monoclinic Sr<sub>3</sub>Hg<sub>3</sub>Sb<sub>4</sub> [P2/m] / Boltzmann equation in r2SCAN (remark: without scattering by electrons; metallic, and in good metals electrons carry most of the heat; the lattice part leaves out scattering by electrons, so may be too high) / lattice thermal conductivity anisotropy ratio κ<sub>max</sub>/κ<sub>min</sub> at room temperature (BTE, r2SCAN): 1.94 / minimum principal component of κ<sub>ph</sub>(300 K) from the BTE at the r²SCAN level: 0.32 W/mK / average κ<sub>L</sub> at room temperature (BTE, r2SCAN): 0.43 W/mK
BaMn2As2 [I4/mmm] / Boltzmann equation in r2SCAN (remark: without scattering by spins) / lattice thermal conductivity anisotropy ratio κ<sub>max</sub>/κ<sub>min</sub> at room temperature (BTE, r2SCAN): 1.86 / minimum principal component of κ<sub>ph</sub>(300 K) from the BTE at the r²SCAN level: 2.59 W/mK / average κ<sub>L</sub> at room temperature (BTE, r2SCAN): 4.07 W/mK